| Crystal | Space group | Theory | Remark | Result | measured |
|---|---|---|---|---|---|
| cubic AlP | - | DFT-LDA | - | one-third of the trace of the high-frequency dielectric tensor 8.368; mean long-wavelength refractive index 2.893; birefringence Δn (ne − no) 0.000 | electronic permittivity = 7.54, refractive index = 3 (zincblende, 298 K) |
| K2TlLi3I3Br3 | Cm | GGA-PBEsol | - | one-third of the trace of the high-frequency dielectric tensor 3.916; mean long-wavelength refractive index 1.979 | - |
| Na2TaNbS6 | R3 | GGA-PBE | doubtful | one-third of the trace of the high-frequency dielectric tensor 11.82; mean long-wavelength refractive index 3.438 | - |
| ScInGa2O6 | R3 | GGA-PBE | - | one-third of the trace of the high-frequency dielectric tensor 4.731; mean long-wavelength refractive index 2.175; birefringence Δn (ne − no) -0.056 | - |
| ordered AlS0.5Se0.5 | P-6m2 | r²SCAN+D4 | - | one-third of the trace of the high-frequency dielectric tensor 5.569 | - |
| KAgIn2Se4 | I-4 | GGA-PBE | doubtful | one-third of the trace of the high-frequency dielectric tensor 7.378; mean long-wavelength refractive index 2.716 | - |
| cubic Rb2GeF6 | Fm-3m | GGA-PBE | - | one-third of the trace of the high-frequency dielectric tensor 1.947; mean long-wavelength refractive index 1.395; birefringence Δn (ne − no) 0.000 | Rb2GeF6 (phase not stated): refractive index = 1.3898 (at 589 nm, least principal value) |
| TiGe3O8 | P3m1 | GGA-PBEsol | - | one-third of the trace of the high-frequency dielectric tensor 2.520 | - |
| Sr2ZrTiO6 | I4/m | PBEsol+U | - | one-third of the trace of the high-frequency dielectric tensor 5.185; mean long-wavelength refractive index 2.277; birefringence Δn (ne − no) 0.017 | - |
| Sn2MoWO10 | Pm | GGA-PBEsol | - | one-third of the trace of the high-frequency dielectric tensor 3.929; mean long-wavelength refractive index 1.982 | - |
| Li6Cl4IBr | Cmmm | GGA-PBEsol | - | one-third of the trace of the high-frequency dielectric tensor 3.348; mean long-wavelength refractive index 1.830 | - |
| MgSn3O4 | I4mm | DFT-LDA | - | one-third of the trace of the high-frequency dielectric tensor 6.920; mean long-wavelength refractive index 2.631 | - |